Computed values

Task: estimate the PBE result for AgHgO (space group P4/mmm).
Answer: enthalpy of formation 0.07 eV/atom